Simulation summary

[PBEsol on HSE06 geometries] baddeleyite (ZrO2), Cl replacing O complexed with Sc replacing Zr, charge +1, spin 1/2, on the O site with 3 Zr at a mean 2.09 Å, about C1 symmetry, nucleus: Zr with 7 O at 2.06 to 2.26 Å, 2.26 Å from the atom with the most spin (remark: this charge is never the stable one; the isotropic part lacks core polarization): ⁹¹Zr dipolar hyperfine term T (A∥ = a_iso + 2T) = 0.20 MHz
[PBEsol on HSE06 geometries] ordered Hf0.5Zr0.5O2 (Pc, no. 7), C replacing O complexed with W replacing Hf, polar orthorhombic phase, Hf and Zr in alternate (001) planes, charge -1, spin 1/2, on the O site with 1 Hf and 2 Zr at a mean 2.11 Å, about C1 symmetry, nucleus: Zr with 7 O at 2.04 to 2.24 Å, 3.41 Å from the atom with the most spin (remark: hardly checked against measurements for such a metal; the isotropic part lacks core polarization): ⁹¹Zr dipolar hyperfine term T (A∥ = a_iso + 2T) = 0.69 MHz